Simulation summary

Task: estimate the LDA result for the Sc₂SbTe (112̄0) surface in R3m (t_film = 4.0 Å).
Answer: WF 4.2 eV

Q: What does GGA-PBEsol give for the Pt₄Pd₃ (010) surface in Immm (t_film = 3.9 Å)?
A: The WF is 5.6 eV.

Q: What does GGA-PBEsol give for the (110) surface of Cs2NbBr2I4 in C2/m (13.6 Å film)?
A: The WF is 3.8 eV.

Task: estimate the AM05 result for the Mg₂Y₃In (110) surface in P4/mmm (t_film = 8.0 Å).
Answer: WF 3.0 eV

Task: estimate the optB88-vdW result for the Y₂IrSi₂ (100) surface in P4/mbm (t_film = 12.9 Å).
Answer: WF 3.2 eV

Q: What does r²SCAN give for the Y₄HfRh₅ (110) surface in P4/mmm (t_film = 9.4 Å)?
A: The WF is 3.6 eV.

Q: What does GGA-PBEsol give for the Ba₂N (112̄0) surface in R3̄m (t_film = 3.9 Å)?
A: The WF is 1.8 eV.

Task: estimate the r²SCAN+SOC result for the Nb₃C₂ (0001) surface in R3̄c (t_film = 7.5 Å).
Answer: WF 4.7 eV